Calculated properties

A surface N atom (bonded to 2 Si, and to Si of the adsorbate; 0.2 Å below the adsorbate-free surface's top heavy atom) beside reacted SiMe3(NHSiMe3) (split into C5H16NSi2 (on N and Si) and CH3 (on Si)) on beta-Si3N4 (0001) (clean surface) (adsorbate coverage of 0.67 per nm²) was studied in HSE06 ΔSCF on r2SCAN+rVV10 geometries (remark: its lab check passed, but had no case like this; the surface is metastable, as it has a lower form; other products may be lower), where its BE(N 1s) relative to E_vac of the surface prior to adsorption (single-line experimental calibration) equals 403.13 eV and its N 1s BE shift from the substrate signal equals 0.47 eV. An N atom (in C6H18N3Sn; bonded to 2 C and Sn; one of 3 alike) of reacted Sn(NMe2)4 (split into C6H18FN3Sn (with F from the slab, with no bond to the surface) and C2H6N (on Si)) on F-terminated Si(100)-(2×1) (one F per dimer atom) (adsorbate coverage of 0.85 per nm²) was studied in PBEsol ΔSCF on r2SCAN+rVV10 geometries (remark: its lab check passed, but had no case like this; other products may be lower), where its BE(N 1s) relative to E_vac of the surface prior to adsorption (single-line experimental calibration) equals 404.15 eV.